| compound | functional | ΔE relative to P43212 [meV atom⁻¹] |
|---|---|---|
| R8 Ge | Tersoff (force field) | -97.57 |